{"compound": "gaseous 2-C4F8", "system": "name: (E)-octafluoro-2-butene", "method": "ωB97M-V//ωB97X-D3(BJ)", "first vertical ionization energy [eV]": 11.37, "adiabatic ionization energy (AIE) [eV]": 10.70}
{"compound": "gaseous SbCl2I", "system": "name: dichloroiodoantimony", "method": "CCSD(T)//ωB97X-D3(BJ)", "remark": "not checked against measurements", "first vertical ionization energy [eV]": 9.74, "adiabatic ionization energy (AIE) [eV]": 9.63, "electron affinity (adiabatic) [eV]": 1.97}
{"compound": "gaseous GaCl(NMe3)", "system": "name: chloro(trimethylamine)gallium", "method": "B2GP-PLYP-D3(BJ)//ωB97X-D3(BJ)", "remark": "not checked against measurements", "first vertical ionization energy [eV]": 8.24, "adiabatic ionization energy (AIE) [eV]": 7.59}
{"compound": "gaseous MgCpBr", "system": "name: bromo(cyclopentadienyl)magnesium", "method": "B2GP-PLYP-D3(BJ)//ωB97X-D3(BJ)", "remark": "not checked against measurements", "first vertical ionization energy [eV]": 9.22, "adiabatic ionization energy (AIE) [eV]": 8.82, "electron affinity (adiabatic) [eV]": 0.35, "vertical detachment energy of the anion [eV]": 1.21}
{"compound": "gaseous BF2Br", "system": "name: bromodifluoroborane", "method": "r2SCAN-D4//ωB97X-D3(BJ)", "remark": "this method's mean absolute error is over its lab check's limit", "first vertical ionization energy [eV]": 11.66}
{"compound": "gaseous GaMe2(NHMe)", "system": "name: dimethyl(methylamido)gallium", "method": "B2GP-PLYP-D3(BJ)//ωB97X-D3(BJ)", "first vertical ionization energy [eV]": 8.45}
{"compound": "gaseous SiFI3", "system": "name: fluorotriiodosilane", "method": "ωB97M-V//ωB97X-D3(BJ)", "first vertical ionization energy [eV]": 9.69, "adiabatic ionization energy (AIE) [eV]": 9.44}
{"compound": "gaseous Ru(EtCp)(dmpd)", "system": "name: (2,4-dimethylpentadienyl)(ethylcyclopentadienyl)ruthenium (DER)", "method": "PBE0-D3(BJ)//ωB97X-D3(BJ)", "remark": "not checked against measurements", "first vertical ionization energy [eV]": 6.90, "adiabatic ionization energy (AIE) [eV]": 6.46}
{"compound": "gaseous CF3C≡CH", "system": "name: 3,3,3-trifluoropropyne", "method": "ωB97M-V//ωB97X-D3(BJ)", "first vertical ionization energy [eV]": 11.98, "adiabatic ionization energy (AIE) [eV]": 11.65}
{"compound": "gaseous HfH2Cl", "system": "name: chlorodihydridohafnium", "method": "ωB97M-V//ωB97X-D3(BJ)", "remark": "not checked against measurements", "first vertical ionization energy [eV]": 7.89, "adiabatic ionization energy (AIE) [eV]": 7.40, "vertical electron affinity [eV]": 0.68}
{"compound": "gaseous OH", "system": "name: hydroxyl radical", "method": "PBE0-D3(BJ)//ωB97X-D3(BJ)", "remark": "not checked against measurements", "first vertical ionization energy [eV]": 13.07, "adiabatic ionization energy (AIE) [eV]": 12.96, "vertical electron affinity [eV]": 1.58, "vertical detachment energy of the anion [eV]": 1.58}
{"compound": "gaseous Al(O2CH)3", "system": "name: tris(formato)aluminium", "method": "ωB97M-V//ωB97X-D3(BJ)", "remark": "not checked against measurements", "first vertical ionization energy [eV]": 11.86, "adiabatic ionization energy (rearranged cation) [eV]": 10.38}